LAK on r2SCAN geometries gives an O atom (bonded to 1 Ga and 2 Zn; to 2 Ga and 2 Zn without the defect; 2.20 Å from the defect) at an O vacancy holding two H (charge 0; as two H on metals; the missing O was bonded to 2 Ga and 1 Zn; nearest metals Ga at 1.7 Å, Ga at 1.9 Å, Zn at 2.0 Å, Ga at 3.0 Å and Ga at 3.2 Å) in amorphous Ga-Zn mixed oxide with a molar Ga-to-Zn ratio of 5:1 (remark: such values missed their lab check; a learned potential made the glass) an electric quadrupole coupling constant C_Q of the O-17 nucleus of 4.11 MHz.
LAK on r2SCAN geometries predicts that an O atom (neighbours Ga at 1.81 Å (which has 4 O), Zn at 1.89 Å (4 O), Zn at 1.93 Å (3 O); 3.2 Å from the defect) at an O vacancy holding one H (charge -1; as H on metal; the missing O was bonded to 1 Ga and 3 Zn; nearest metals Zn at 1.7 Å, Ga at 1.8 Å, Zn at 2.1 Å, Zn at 2.1 Å and Ga at 3.4 Å) in amorphous multicomponent oxide with In, Ga and Zn cations in a mole ratio of 1:3:6 (remark: such values missed their lab check; a learned potential made the glass; it may ionize in a larger cell; metals trap two of the electrons, and in HSE06 such forms are almost never as stable as charge +1) has an electric quadrupole coupling constant C_Q of the O-17 nucleus of 4.77 MHz and a quadrupolar asymmetry parameter η_Q of 0.78.
r2SCAN gives an O atom (bonded to 4 In; to 3 In without the defect; 3.81 Å from the defect) at an O vacancy (charge 0; the missing O was bonded to 4 In; nearest metals In at 2.0 Å, In at 2.1 Å, In at 2.5 Å, In at 2.7 Å and Ga at 3.4 Å) in amorphous multicomponent oxide with In, Ga and Zn cations in a mole ratio of 4:1:1 (remark: such values missed their lab check; a learned potential made the glass) an electric quadrupole coupling constant C_Q of the O-17 nucleus of 3.12 MHz and a quadrupolar asymmetry parameter η_Q of 0.71.
HSE06 on r2SCAN geometries gives an O atom (bonded to 2 Ga and 1 Zn; 2.77 Å from the defect) at an O vacancy (charge +2; the missing O was bonded to 2 Ga and 1 Zn; nearest metals Ga at 1.9 Å, Ga at 2.2 Å, Zn at 2.5 Å, Ga at 3.4 Å and Ga at 3.5 Å) in amorphous Ga-Zn mixed oxide with a molar Ga-to-Zn ratio of 2:1 (remark: such values missed their lab check; a learned potential made the glass) an electric quadrupole coupling constant C_Q of the O-17 nucleus of 4.94 MHz.